| compound | system | method | remark | static dielectric tensor component ε11 = ε22 at constant strain (3 ∥ c) | static relative permittivity εr along c at constant strain |
|---|---|---|---|---|---|
| wurtzite AlN with Zn on 12.5% of the cation sites and Si on 12.5% of the cation sites | stress-free, one quasi-random Al36Zn6Si6N48 cell | r²SCAN+rVV10 | - | 8.38 | 9.66 |
| wurtzite AlN with 16.7% La on the cation sublattice, the La atoms filling neighboring basal planes in turn | stress-free, Al40La8N48 cell | r²SCAN+rVV10 | - | 12.19 | 12.56 |
| w-ZnO:Mg with Mg at 33.3% of cation sites | (0001) film at -1% biaxial strain, one quasi-random Zn32Mg16O48 cell | r²SCAN+rVV10 | not checked against measurements | 7.15 | 7.96 |
| wz-AlN with Zr and compensating vacancies on 6.25% and 2.08% of the cation lattice sites, respectively | (0001) film at -2% biaxial strain, one quasi-random Al44Zr3N48 cell | r2SCAN | not checked against measurements | 8.13 | 11.47 |
| wurtzite GaN with Ca on 12.5% of the cation sites and Sn on 12.5% of the cation sites | stress-free, one quasi-random Ga36Ca6Sn6N48 cell | r2SCAN | not checked against measurements | 10.84 | 12.04 |
| wurtzite GaN with 33.3% Sc on the cation sublattice, the Sc atoms filling neighboring basal planes in turn | stress-free, Ga32Sc16N48 cell | r2SCAN | not checked against measurements | 11.01 | 11.89 |
| w-GaN:In with In at 8.33% of cation sites | (0001) film at +2% biaxial strain, one quasi-random Ga44In4N48 cell | PBEsol | not checked against measurements | 11.17 | 11.91 |
| w-AlN:La with La at 25% of cation sites | stress-free, one quasi-random Al36La12N48 cell | r²SCAN+rVV10 | - | 13.32 | 15.26 |
| (Li, P)-codoped w-GaN with Li on 4.17% and P on 4.17% of cation sites | stress-free, one quasi-random Ga44Li2P2N48 cell | HSE06 | not checked against measurements | 9.70 | 10.69 |
| wz-Zn₀.₆₇Mg₀.₃₃O with In and compensating vacancies on 8.33% and 4.17% of the cation lattice sites, respectively | stress-free, one quasi-random Zn26Mg16In4O48 cell | r²SCAN+rVV10 | not checked against measurements | 7.36 | 11.90 |
| w-Ga₀.₇₅Sc₀.₂₅N:Gd with Gd at 4.17% of cation sites | stress-free, one quasi-random Ga34Sc12Gd2N48 cell | PBEsol | not checked against measurements | 11.32 | 13.86 |
| (Sr, Hf)-codoped w-GaN with Sr on 25% and Hf on 25% of cation sites | stress-free, one quasi-random Ga24Sr12Hf12N48 cell | HSE06 | not checked against measurements | 11.91 | 14.78 |
| w-GaN:La with La at 8.33% of cation sites | (0001) film at -2% biaxial strain, one quasi-random Ga44La4N48 cell | r2SCAN | not checked against measurements | 10.71 | 12.30 |
| w-AlN:B with B at 16.7% of cation sites | (0001) film at +1% biaxial strain, one quasi-random Al40B8N48 cell | PBEsol | not checked against measurements | 9.34 | 10.63 |
| wurtzite AlN with Be on 4.17% of the cation sites and Zr on 4.17% of the cation sites | stress-free, one quasi-random Al44Be2Zr2N48 cell | HSE06 | - | 8.29 | 10.06 |
| wurtzite Al₀.₆₇Sc₀.₃₃N with 6.25% Be on the cation sublattice compensated by V_N on 2.08% of N sites | stress-free, one quasi-random Al29Sc16Be3N47 cell | r2SCAN | - | 9.87 | 13.13 |
| (Mg, Hf)-codoped w-AlN with Mg on 8.33% and Hf on 8.33% of cation sites | (0001) film at 0% biaxial strain, one quasi-random Al40Mg4Hf4N48 cell | LDA | not checked against measurements | 8.66 | 11.28 |
| w-GaN:B with B at 4.17% of cation sites | (0001) film at -1% biaxial strain, one quasi-random Ga46B2N48 cell | PBEsol | not checked against measurements | 9.90 | 11.13 |
| wurtzite Al₀.₆₇Sc₀.₃₃N with Si on 2.08% of the cation sites and C on 2.08% of the anion sites | stress-free, one quasi-random Al31Sc16SiCN47 cell | r²SCAN+rVV10 | - | 9.53 | 13.39 |
| wurtzite Al₀.₆₇Sc₀.₃₃N with Be on 4.17% of the cation sites and O on 4.17% of the anion sites | stress-free, one quasi-random Al30Sc16Be2N46O2 cell | r2SCAN | - | 9.40 | 13.18 |
| (Na, Y)-codoped w-ZnO with Na on 8.33% and Y on 8.33% of cation sites | stress-free, one quasi-random Zn40Na4Y4O48 cell | r2SCAN | not checked against measurements | 9.08 | 11.62 |
| w-GaN:B with B at 16.7% of cation sites | (0001) film at 0% biaxial strain, one quasi-random Ga40B8N48 cell | r²SCAN+rVV10 | not checked against measurements | 9.95 | 11.84 |
| (Ca, Sn)-codoped w-GaN with Ca on 25% and Sn on 25% of cation sites | stress-free, one quasi-random Ga24Ca12Sn12N48 cell | HSE06 | not checked against measurements | 10.88 | 12.15 |
| (Be, Sn)-codoped w-AlN with Be on 8.33% and Sn on 8.33% of cation sites | stress-free, one quasi-random Al40Be4Sn4N48 cell | LDA | - | 8.87 | 10.70 |
| w-Al₀.₆₇Sc₀.₃₃N:Ga with Ga at 16.7% of cation sites | stress-free, one quasi-random Al24Sc16Ga8N48 cell | HSE06 | - | 9.50 | 12.80 |
| w-GaN:La with La at 33.3% of cation sites | (0001) film at -3% biaxial strain, one quasi-random Ga32La16N48 cell | LDA | not checked against measurements | 17.56 | 19.68 |
| w-GaN:Dy with Dy at 4.17% of cation sites | stress-free, one quasi-random Ga46Dy2N48 cell | LDA | not checked against measurements | 10.00 | 11.09 |
| (Mg, Ge)-codoped w-GaN with Mg on 16.7% and Ge on 16.7% of cation sites | stress-free, one quasi-random Ga32Mg8Ge8N48 cell | r²SCAN+rVV10 | not checked against measurements | 9.63 | 10.58 |
| (Li, In)-codoped w-ZnO with Li on 4.17% and In on 4.17% of cation sites | stress-free, one quasi-random Zn44Li2In2O48 cell | r2SCAN | not checked against measurements | 8.94 | 9.91 |
| wz-Al₀.₇₅Sc₀.₂₅N with Si and compensating vacancies on 6.25% and 2.08% of the cation lattice sites, respectively | (0001) film at +3% biaxial strain, one quasi-random Al32Sc12Si3N48 cell | r2SCAN | not checked against measurements | 9.87 | 14.28 |
| wz-ZnO with In and compensating vacancies on 4.17% and 2.08% of the cation lattice sites, respectively | stress-free, one quasi-random Zn45In2O48 cell | PBEsol | not checked against measurements; the gap is narrow, which makes responses unsure | 10.40 | 12.07 |
| wz-Al₀.₆₇Sc₀.₃₃N with Ge and compensating vacancies on 18.8% and 6.25% of the cation lattice sites, respectively | stress-free, one quasi-random Al20Sc16Ge9N48 cell | r²SCAN+rVV10 | - | 10.17 | 15.62 |